Benchmark for half-Heusler ZrRhSb

Lattice constant a. Experiment gives 6.261 Å (MgAgAs type (half-Heusler)). Calculations give 6.298 Å with r2SCAN and 6.263 Å with HSE06.